a free-standing (100) film of 6 cation layers cut from monoclinic (P21/c) ZrO2, with 1 × (O replaced by NH) on each face per 28 Å² cell by r²SCAN+rVV10 (remark: the same calculation in HSE06 missed its lab check; sensitive to the arrangement of H; the k-mesh can miss a band edge) -> bulk-referenced ionization potential (average of the two surfaces) 6.34 eV
amorphous InGaZnO4 of low density (5.53 g/cm³), Ga atom (bonded to 4 O; 2.66 Å from the defect) at an O vacancy holding one H (charge +1; as H on metal; the missing O was bonded to 1 In, 1 Ga and 1 Zn; nearest metals Zn at 1.9 Å, In at 2.1 Å, Ga at 2.7 Å, Zn at 3.4 Å and Zn at 3.4 Å) by HSE06 on r²SCAN geometries (remark: such values missed their lab check; a learned potential made the glass; includes a lasting rearrangement of the glass) -> NQCC C_Q for Ga-71 19.9 MHz